rev-vdW-DF2 run on surface reaction between MoO2Br2* and AlH3* giving AlH3Br* and MoO2Br* on molybdenum (110) (remark: this method puts whole depositions too far uphill; a bond is so stretched that an adsorbate may be little more than its pieces) finished: energy of reaction with all species adsorbed separately = 0.10 eV
RPBE//rev-vdW-DF2 run on the reaction CCHC(O)CHC* → CCHCO* + CHC* on Ru(0001) (remark: not checked against measurements) finished: energy of reaction with all species adsorbed separately = 0.14 eV